First-principles data

*CH$_{2}$CCH$_{2}$ → *CH$_{2}$CCH + *H on theta-CuAl$_{2}$(001) (Al-terminated) was studied in harmonic transition-state theory on rev-vdW-DF2 (remark: this method missed its lab check on barriers; the surface itself rearranges), where its log10 k$_{fwd}$ (s⁻¹) at 200 °C equals 0.4, its log10 k$_{fwd}$ (s⁻¹) at 300 °C equals 2.6, its log10 k$_{fwd}$ (s⁻¹) at 400 °C equals 4.2, its log10 of the reverse rate coefficient in s⁻¹ per surface site at 300 °C, for unit coverages of the reacting species equals 3.8 and its log10 of the reaction probability per incident gas molecule at 300 °C equals 0.0.

Within r²SCAN, the V$_{\mathrm{Ga}}$–Sn$_{\mathrm{Ga}}$ complex in wurtzite gallium mononitride (M$_{tot}$ = 2 μ_B at q = 0, M$_{tot}$ = 1 μ_B at q = -1) (remark: the carrier moves to other atoms on the way, and a lower barrier may exist; from an extrapolated curve; such barriers missed their lab check, and real ones can be far lower) is found to have an E$_{b}$,n (classical, CC diagram, q = 0 before capture) of 1.15 eV.

a single gas-phase pair of neutral H and Co atoms (head-on impact, CM-frame energies, lowest electronic state obtained) was studied in scalar-relativistic ωB97M-V (remark: not checked against measurements), where its classical turning point at 1 eV equals 1.032 Å, its classical turning point at 3 eV equals 0.953 Å, its classical turning point at 10 eV equals 0.791 Å, its classical turning point at 30 eV equals 0.609 Å, its classical turning point at 100 eV equals 0.4226 Å and its classical turning point at 300 eV equals 0.2818 Å.

Within ωB97M-V//ωB97X-D3(BJ), gaseous HfMe(OMe) (name: methoxo(methyl)hafnium) is found to have a proportion of Hf 6s character in the vertically ionised molecular orbital of 58 %, a proportion of Hf 5d character in the vertically ionised molecular orbital of 31 %, a fraction of the orbital vacated by vertical ionization not spanned by the occupied free-atom shells of 5 % and an RMS radius of the orbital vacated by vertical ionization of 1.9 Å.

The Sn$_{\mathrm{Si}}$ defect in β-trisilicon tetranitride (P6$_{3}$/m) (charge -1, spin 1/2, about Cs symmetry, nucleus: Si with 4 N at 1.68 to 1.76 Å, 3.07 Å from the atom with the most spin, mean of 2 alike) was studied in r2SCAN on HSE06 geometries (remark: this charge is never the stable one), where its net spin within the atom's Voronoi cell equals 0.003 electrons.

ZnEt2 adsorbed on aminated monoclinic HfO2(001), with 3.8 bridging NH2 and 3.8 bridging OH per nm² (coverage 0.95 per nm², intact) was studied in rev-vdW-DF2//r2SCAN+rVV10 (remark: not checked against measurements; the surface is metastable, as it has a lower form), where its adsorption energy (negative if bound) equals -0.77 eV.

the gas-phase dissociation CoCp(OH2)⁻ (rearranged) → Co(OH2) + Cp⁻ was studied in ωB97M-V//ωB97X-D3(BJ) (remark: not checked against measurements), where its D(0 K) equals 2.82 eV.

The Zn$_{\mathrm{Si}}$–C$_{\mathrm{Si}}$ complex in diamond cubic elemental silicon (Fd$\bar{3}$m) (charge -1, spin 1/2, about Cs symmetry, nucleus: Si with 4 Si at 2.36 to 2.38 Å, 2.37 Å from the atom with the most spin, mean of 2 alike) was studied in r2SCAN on HSE06 geometries (remark: the isotropic part lacks core polarization), where its isotropic ²⁹Si hyperfine parameter A$_{iso}$ equals -21.3 MHz and its axial component b of the ²⁹Si hyperfine tensor (A∥ = a + 2b) equals -5.44 MHz.